DFT results

crystal; symmetry; method; remark; result
BiLiS₂; R3̄m; DD-RSH-CAM with spin-orbit coupling; -; theoretical VBM–CBM gap 1.4 eV
ZrInAl; I41/amd; DFT (PBEsol); -; cell volume per atom 19 Å3/atom
PbCsBr₂Cl; Cmcm; HSEsol; -; formation enthalpy -1.5 eV atom⁻¹
B2 IrSc; Pm3̄m; r2SCAN meta-GGA; -; lowest E_f (antisite pair) 4.75 eV
Ca2NiO3Cl; P4/nmm; r2SCAN+U+rVV10; the magnetic order is undecided; "largest local moment 1.06 μB; μ0M 0.12 T; abs((N_↑ − N_↓)/(N_↑ + N_↓)) at EF 100 %; energy gain of the FM state over the most stable alternative spin configuration 0.0 meV per magnetic atom"
Zn₃Ir; Pm3̄m; r2SCAN meta-GGA; -; formation enthalpy -0.2 eV atom⁻¹
RbGe₃As₃; Pnma; r2SCAN meta-GGA; -; formation enthalpy -0.3 eV atom⁻¹
InMg₄; P2₁/m; r2SCAN meta-GGA; -; magnetization M 0.0 Bohr magnetons per atom